First-principles data

compound & symmetry & method & lattice constant a [Å] & lattice constant c [Å] \\
\hline
hexagonal C2N2NbZr3 & P-6m2 & DFT (r2SCAN) & 3.193 & 10.93 \\